Simulation summary

| compound | symmetry | case | method | remark | result |
|---|---|---|---|---|---|
| tetragonal Sn2CdBeAs4 | I-4 | As-site vacancy | r2SCAN+rVV10 with HSE06 band edges | further charges may be stable | ZPL (e⁻ capture at q = 0) 0.53 eV; structural relaxation energy after a defect of charge 0 captures an electron 0.18 eV; mean energy of the phonons coupled to electron capture by a center of charge 0 22 meV; lower bound on the electron–phonon coupling strength (Huang–Rhys S) for electron capture at defect charge 0 8.1; classical electron capture barrier ΔEb (initial charge 0) 0.17 eV; peak photon energy emitted if electron capture by the 0 charge state is radiative 0.35 eV |
| (10-11)-oriented trigonal UCr2Ba4S9 surface | P321 | outermost layer BaS, subsurface BaS and Cr, from the bulk band edges | r2SCAN+rVV10 | - | CBM depth below vacuum 3.56 eV |
| (010)-oriented orthorhombic TiTe5 surface | Cmcm | outermost layer 2 Te, subsurface Te | r2SCAN+rVV10 | - | Δz of surface Te (positive away from the slab center) 0.01 Å |
| Cu2Zn0.25Mg0.75SiS4 | Pmn2_1 | configurationally random alloy | hybrid DFT (HSE06) | - | calculated band gap including spin-orbit coupling 2.91 eV; calculated bowing constant of the band gap 0.25 eV |